DFT results

| crystal | space group | case | method | computed direct band gap [eV] |
|---|---|---|---|---|
| Tl$_{2}$CdZnF$_{6}$ | P4/mmm | at 4 GPa | r²SCAN | 4.443 |